DFT results

rev-vdW-DF2 run on SnPtSe [Pca2_1, No. 29] finished: formation energy from the elements = -0.51 eV/atom
GGA-PBEsol run on Al3NiCoRu [P4mm, No. 99], +1% isotropic strain within the (001) plane finished: total energy per atom referenced to zero strain = 2.558 meV atom⁻¹, direction-averaged in-plane stress σ_ip (positive for tension) = 3.307 GPa